Formula	Symmetry	System	Theory	Remark	Calculated VBM–CBM gap [eV]	experiment
trigonal P<sub>4</sub>NI	P3m1	-	DFT-LDA	-	0.00	-
tetragonal PdHgPb<sub>4</sub>	I422	-2% axial strain in the [001] direction	optB88-vdW	-	0.00	-
ZrSiC2	P3m1	P3m1 order with 25% unlike pairs	WC	-	0.72	-
LaPd2	P6/mmm	+1% biaxial strain in the (0001) plane	GGA-PBE	-	0.00	-
Co3InPbS2	R-3m	-	HSE	doubtful: the step to a band edge, which was taken from another method's bands, may not hold here	0.61	-
BaSr2Ti3O9	P-3m1	+2% biaxial strain in the (0001) plane	WC	-	1.64	-
orthorhombic PbZrO<sub>3</sub>	Pnma	-	HSE06@PBE	-	3.81	-
K2ClBr	R-3m	-3% biaxial strain in the (0001) plane, other dimensions held	PBE0@PBE	-	6.77	-
cubic HfO<sub>2</sub>	-	-	GW (G0W0@PBE)	-	5.10	HfO2 (monoclinic, P21/c): band gap = 5.7 eV
tetragonal Au<sub>2</sub>Cu<sub>2</sub>InSb	I4mm	-	revTPSS	-	0.00	-
CoAl3	Pm-3m	+2.4% uniaxial strain along [111], other dimensions held	GGA-PBEsol	-	0.00	-
tetragonal Mg<sub>6</sub>N<sub>2</sub>PSb	P4/mmm	-3.6% axial strain in the [110] direction	GGA-PBE	-	1.03	-